Calculated properties

According to DFT-r2SCAN, KRbNa₂ZrS₃Se (space group Cm, No. 8) (remark: doubtful: the cells may differ in a second way, such as a distortion that only some of them made, so their differences needn't come from the stated change) has a mean electronic relative permittivity of 2.877.
At the DFT-HSE06 level, AgMgCuS₂ (space group Pccm, No. 49) (P = 1.5 GPa) shows a lowest optical phonon at the zone centre (negative if imaginary) of 30.79 cm⁻¹.
According to HISS, PbTiF₆ (space group Fm-3m, No. 225) has a calculated band gap of 5.99 eV.
At the DFT-HSE06 level, LaAgMgGa₄ (space group P4/mmm, No. 123) shows a bulk modulus of 61 GPa.